DFT results

rhombohedral Zn5S3Se2 [R3m], uniaxially strained by -2.4% along [1-100] / LDA / calculated direct band gap: 1.343 eV